DFT results

1. otherwise H-terminated Si(001)-2×1, band of the antisymmetric Si-H stretch of SiH2 bonded to Cl and Si (one mode per cell) at the reacting site after the step SiH2Cl2(g) → SiH2Cl* + Cl* (at the two atoms of one dimer (bare Si and bare Si)), 2.4 nm² cell: rev-vdW-DF2 (remark: the product may have lower forms) mean internuclear distance r of the bonds taking part in the stretch 1.495 Å
2. α-cristobalite SiO2(101) with 4.9 single silanols per nm², band of the O-H stretch of OH bonded to Hf and Si (one mode per cell) at the reacting site after the step Hf-O-H* + SiCl4 → Hf-O-SiCl3* + HCl (earlier: HfCl4 binds at O-H and loses Cl as HCl, then H2O replaces the grafted group's Cl with OH, releasing HCl (three times)), 1.6 nm² cell: r2SCAN+rVV10 (remark: the product may have lower forms) mean internuclear distance r of the bonds taking part in the stretch 0.969 Å, bond-projected interatomic force constant in Cartesian coordinates 46.5 eV/Å²